- manganese pyrophosphate (P2₁/c): DFT (LDA) (remark: not the ground state) mass per unit volume 3.934 g/cm³, mean nearest-neighbour distance 1.629 Å, a-axis lattice constant 4.500 Å, lattice parameter b 10.12 Å, c 5.300 Å, conventional unit-cell parameter β 97.14 deg [observed: Mn2P2O7 (C2/m): density = 3.71 g/cm³]
- TiSSe (P3m1): PBE+D3(BJ) mass per unit volume 4.461 g/cm³, mean nearest-neighbour distance 2.476 Å, a-axis lattice constant 3.415 Å, c 11.71 Å, mean Ti-site bond distance (CN = 6) 2.477 Å
- AlTaS₄ (I4₁md): DFT-r2SCAN mass per unit volume 4.692 g/cm³, mean nearest-neighbour distance 2.363 Å, a-axis lattice constant 8.199 Å, c 7.081 Å, mean S-site bond distance (CN = 3) 2.426 Å
- TiPtS4 (P2/m): rev-vdW-DF2 mass per unit volume 5.431 g/cm³, mean nearest-neighbour distance 2.417 Å, a-axis lattice constant 5.598 Å, lattice parameter b 3.493 Å, c 5.807 Å, conventional unit-cell parameter β 91.65 deg
- L21 MnCo₂Si: DFT-PBEsol mass per unit volume 7.694 g/cm³, mean nearest-neighbour distance 2.415 Å, a-axis lattice constant 5.577 Å, mean Mn-site bond distance (CN = 8) 2.415 Å [observed: a = 5.645 Å (Heusler)]
- InAuO (P4/mmm): DFT-PBEsol mass per unit volume 10.61 g/cm³
- BAlP2 (P-4m2): DFT-PBEsol mass per unit volume 2.639 g/cm³, mean nearest-neighbour distance 2.110 Å, a-axis lattice constant 3.469 Å, c 5.215 Å, mean B-site bond distance (CN = 4) 2.043 Å
- W₂Ru₃ (R3̄m): DFT-PBE mass per unit volume 15.00 g/cm³, mean nearest-neighbour distance 2.745 Å, a-axis lattice constant 2.767 Å, c 33.60 Å, mean W-site bond distance (CN = 12) 2.761 Å
- rammelsbergite (nickel diarsenide) (Pnnm): DFT (LDA) mass per unit volume 7.406 g/cm³, mean nearest-neighbour distance 2.309 Å, a-axis lattice constant 4.676 Å, lattice parameter b 5.702 Å, c 3.507 Å, shortest Ni–X distance (X any atom) 2.309 Å [observed: density = 7.1 g/cm³ (rammelsbergite, specific gravity), a = 4.79 Å (oP6, on the paper's own axes)]
- CdHgSeTe (Pmm2): DFT (LDA) mass per unit volume 7.072 g/cm³, mean nearest-neighbour distance 2.673 Å, a-axis lattice constant 4.426 Å, lattice parameter b 4.431 Å, c 6.221 Å, mean Hg-site bond distance (CN = 4) 2.716 Å
- ZrSiC₂ (P3m1): DFT-PBE mass per unit volume 4.421 g/cm³, mean nearest-neighbour distance 1.999 Å, a-axis lattice constant 3.326 Å, c 11.24 Å, mean Zr-site bond distance (CN = 4) 2.150 Å
- WMnS₂Se₂ (P3m1): rev-vdW-DF2 mass per unit volume 6.939 g/cm³, mean nearest-neighbour distance 2.392 Å, a-axis lattice constant 3.205 Å, c 12.40 Å, mean Mn-site bond distance (CN = 6) 2.355 Å